DFT results

Calculations on an isolated system of one neutral osmium atom and one neutral mercury atom (lowest electronic state found, relative to the separate atoms) with scalar-relativistic ωB97M-V (remark: not checked against measurements; lacks spin-orbit coupling, which matters here) yield an interaction potential at an internuclear distance of 1.2 Å of 138.4 eV, an interaction potential at an internuclear distance of 1.3 Å of 90.57 eV, an interaction potential at an internuclear distance of 1.4 Å of 59.99 eV, an interaction potential at an internuclear distance of 1.5 Å of 40.14 eV, an interaction potential at an internuclear distance of 1.6 Å of 27.06 eV and an interaction potential at an internuclear distance of 1.8 Å of 11.97 eV. Calculations on an isolated system of one neutral tantalum atom and one neutral lead atom (lowest electronic state found, relative to the separate atoms) with scalar-relativistic r²SCAN (remark: not checked against measurements; lacks spin-orbit coupling, which matters here) yield an interaction potential at an internuclear distance of 1.2 Å of 143.9 eV, an interaction potential at an internuclear distance of 1.3 Å of 94.95 eV, an interaction potential at an internuclear distance of 1.4 Å of 62.81 eV, an interaction potential at an internuclear distance of 1.5 Å of 41.48 eV, an interaction potential at an internuclear distance of 1.6 Å of 27.24 eV and an interaction potential at an internuclear distance of 1.8 Å of 10.89 eV. Calculations on an isolated system of one neutral hafnium atom and one neutral thallium atom (lowest electronic state found, relative to the separate atoms) with scalar-relativistic ωB97M-V (remark: not checked against measurements; lacks spin-orbit coupling, which matters here) yield an interaction potential at an internuclear distance of 1.2 Å of 135.8 eV, an interaction potential at an internuclear distance of 1.3 Å of 89.98 eV, an interaction potential at an internuclear distance of 1.4 Å of 60.42 eV, an interaction potential at an internuclear distance of 1.5 Å of 40.96 eV, an interaction potential at an internuclear distance of 1.6 Å of 27.64 eV and an interaction potential at an internuclear distance of 1.8 Å of 12.20 eV.